Calculated properties

When Al substituting for O in LiLa2FeO6 (R-3) (1 in 24) is calculated with mBEEF (remark: not the ground state), the calculated largest spacing between adjacent energy levels near the Fermi level is 0.657 eV and the calculated highest occupied to lowest unoccupied eigenvalue gap is 0.657 eV.